Simulation summary

r²SCAN on HSE06 geometries run on 4H-SiC [P63mc], Ga on Si's site next to interstitial H, 4H polytype, charge -1, spin 1/2, on the quasi-cubic site of Si, about Cs symmetry (remark: this charge is never the stable one) finished: integrated spin density summed over all C sites = 0.36 electrons, integrated spin density summed over all Ga sites = 0.01 electrons, integrated spin density summed over all H sites = 0.47 electrons, integrated spin density summed over all Si sites = 0.16 electrons